PBEsol predicts that Ga3Al5As4Sb4 [R3m] has a ΔE_f of -0.2 eV/atom.